Simulation summary

Calculations on the point defect Fe_Sn in CdSnPSb (I212121, no. 24) (1 of 8 replaced) with r2SCAN yield a lattice constant a of 6.128 Å, a lattice constant b of 6.201 Å, a lattice constant c of 12.35 Å, a mean distance from the doped site to its 4 nearest neighbours of 2.469 Å and a change in volume per atom of -2.044 %.

With PET-OMat-S (machine-learned potential), we obtain for V2MnSn5Si (C2, no. 5) (remark: doubtful: it relaxed to a cell whose proportions differ from the given one's by over 8%) a volume of 20 Å³ per atom.